First-principles data

At the PBEsol ΔSCF on HSE06 geometries level, a Si atom (bonded to 1 O at 1.65 Å and 3 Si at 2.38 to 2.50 Å; 1.3 Å from the defect's centre; 0.4 Å into the Si0.75Ge0.25 from the Si0.75Ge0.25/SiO2 interface at the channel's upper face) at an O vacancy (charge 0; at the Si0.75Ge0.25/SiO2 interface at the channel's upper face) in a stack of HfO2/SiO2 on strained Si0.75Ge0.25(001) lattice-matched in plane to Si (remark: atoms' shifts narrowly missed their lab check; one small model of the interface; the alloy is an ordered stand-in; the frozen core made Si's shifts 12% too large in test molecules) shows a Si 2p core-level shift (CLS) referenced to the same atom in the defect-free cell of -0.57 eV, a Si 2p core-level shift in the initial-state approximation, with respect to the same atom in the absence of the defect of -0.15 eV and a final-state contribution to the Si 2p core-level shift relative to the same atom without the defect of -0.42 eV.
According to LAK ΔSCF on r²SCAN geometries, a Si atom (bonded to 4 O at 1.61 to 1.65 Å; 2.7 Å into the amorphous SiO2 from the electrode's outer plane) in a stack of amorphous SiO2 between Ru(0001) electrodes with 1.1 more O per nm² (remark: atoms' shifts narrowly missed their lab check; one small model of the interface; the shift's zero is unsure by a few tenths of an eV; the frozen core made Si's shifts 12% too large in test molecules) has a core-level shift (CLS) of Si 2p from its mean binding energy in amorphous SiO2 between 3 and 5.5 Å from the metal of -1.68 eV.
At the r²SCAN ΔSCF on HSE06 geometries level, a Si atom (bonded to 3 O at 1.62 to 1.64 Å; 1.5 Å from the defect's centre; 5.5 Å into the amorphous SiO2 from the interface) at an O vacancy (charge 0; 5.9 Å into the amorphous SiO2 from the interface) in a stack of amorphous Al2O3 film on amorphous SiO2 (remark: atoms' shifts narrowly missed their lab check; one small model of the interface; the frozen core made Si's shifts 12% too large in test molecules) shows a Si 2p core-level shift with respect to the mean binding energy in the interior of a-SiO2 without the defect of -0.77 eV.
At the PBEsol ΔSCF on HSE06 geometries level, a Si atom (bonded to 4 O at 1.62 to 1.65 Å; 1.8 Å into the amorphous SiO2 from the interface at the Si face (0001) of 4H-SiC) in a stack of SiO2/4H-SiC stack with (0001) and (000-1) interfaces (model 4) (remark: atoms' shifts narrowly missed their lab check; one small model of the interface; the frozen core made Si's shifts 12% too large in test molecules; includes this model's interface dipole) shows a Si 2p CLS vs. mean BE inside 4H-SiC of 2.25 eV, an initial-state contribution to the Si 2p core-level shift relative to the mean line inside the 4H-SiC of 1.02 eV and a screening contribution to the Si 2p binding energy shift relative to the average in the 4H-SiC interior of 1.23 eV.
According to r²SCAN ΔSCF, a pair made of Si on the Hf site and an O vacancy in HfZrO4 in Pc (polar orthorhombic phase, Hf and Zr in alternate (001) planes, charge -2, on the O site with 2 Hf at 2.04 to 2.13 Å and 1 Zr at 2.17 Å, atom: Si with 2 O at 1.73 to 1.74 Å, 1 Zr at 2.81 Å and 1 Hf at 2.89 Å, part of the defect) (remark: such values missed their lab check; the frozen core may make Si's shifts 10 to 20% too large) has a Si 2p XPS chemical shift vs. Si on the Hf site (q = 0) of -3.34 eV, an initial-state contribution to the Si 2p core-level shift relative to substitutional Si on the Hf site in charge state 0 of -1.92 eV and a core-hole screening contribution to the Si 2p binding-energy shift with respect to substitutional Si_Hf with charge 0 of -1.42 eV.
At the r²SCAN ΔSCF on HSE06 geometries level, a Si atom (bonded to 1 H at 1.70 Å and 4 Si at 2.33 to 2.54 Å; bonded to the added H; 6.8 Å into the Si from the interface) at interstitial H (charge -1; 8.2 Å into the Si from the interface) in a stack of SiO2 on Si(110) (remark: atoms' shifts narrowly missed their lab check; one small model of the interface; the frozen core made Si's shifts 12% too large in test molecules) shows a Si 2p core-level shift relative to the mean binding energy inside defect-free Si of -0.46 eV.
According to PBEsol ΔSCF on HSE06 geometries, a Si atom (bonded to 4 O at 1.58 to 1.71 Å; 2.3 Å from the defect's centre; 0.9 Å into the amorphous SiO2 from the interface) at interstitial H (charge +1; 1.7 Å into the amorphous SiO2 from the interface) in a stack of amorphous HfO2 on amorphous SiO2 (remark: atoms' shifts narrowly missed their lab check; one small model of the interface; the frozen core made Si's shifts 12% too large in test molecules) has a Si 2p core-level shift with respect to the mean binding energy in the interior of a-SiO2 without the defect of -0.06 eV, a ΔE_init(Si 2p) relative to the mean binding energy inside defect-free a-SiO2 of 0.30 eV and a Si 2p CLS, screening part (ref. mean line inside defect-free a-SiO2) of -0.36 eV.
At the HSE06 ΔSCF level, a Si atom (bonded to 4 O at 1.61 to 1.63 Å; 5.2 Å from the defect's centre; 1.4 Å into the amorphous SiO2 from the interface) at interstitial H (charge -1; 0.7 Å into the amorphous SiO2 from the interface) in a stack of SiO2 on the (001) surface of Si0.75Ge0.25 constrained in plane to the silicon lattice (remark: atoms' shifts narrowly missed their lab check; one small model of the interface; the alloy is an ordered stand-in; the frozen core made Si's shifts 12% too large in test molecules) shows a Si 2p core-level shift (CLS) referenced to the same atom in the defect-free cell of -0.35 eV.